Simulation summary

TaHg2Ga (space group P4/mmm)
functional: DFT (r2SCAN)
bulk modulus: 128 GPa

AlTa$_{2}$B$_{6}$ (space group No. 191)
functional: DFT-PBEsol
bulk modulus: 251 GPa

Be$_{2}$Cu$_{3}$MnHf$_{3}$ (space group No. 189)
functional: DFT-PBEsol
bulk modulus: 137 GPa

Ni$_{9}$Si$_{16}$ (space group No. 225)
functional: DFT (r2SCAN)
bulk modulus: 166 GPa

VNiAgO$_{4}$ (space group No. 148)
functional: r²SCAN+rVV10
bulk modulus: 105 GPa

In$_{4}$LaBa$_{2}$B$_{4}$N$_{4}$ (space group No. 42)
functional: DFT (r2SCAN)
bulk modulus: 62 GPa

ZrHf$_{2}$C$_{2}$N (space group No. 129)
functional: DFT (r2SCAN)
bulk modulus: 251 GPa

ReMg$_{2}$N$_{3}$ (space group No. 12)
functional: DFT (r2SCAN)
bulk modulus: 201 GPa